First-principles data

1. bare Ru(0001) slab, reacted Ta(NMe2)5 (split into C8H24N4Ta (on Ru) and C2H6N (on Ru)), adsorbed at a surface density of 0.99 × 10¹⁴ per cm²: r2SCAN on r2SCAN+rVV10 geometries (remark: other products may be lower) work function of the adsorbate-covered surface 3.05 eV
2. p(2×1)-O/Mo(110) (0.5 ML, threefold hollow), reacted Mo(C6H6)2 (split into C6H6Mo (on Mo and O) and C6H6 (with no bond to the surface)), adsorbed at a surface density of 0.89 × 10¹⁴ per cm²: r2SCAN on r2SCAN+rVV10 geometries (remark: other products may be lower) work function of the adsorbate-covered surface 3.98 eV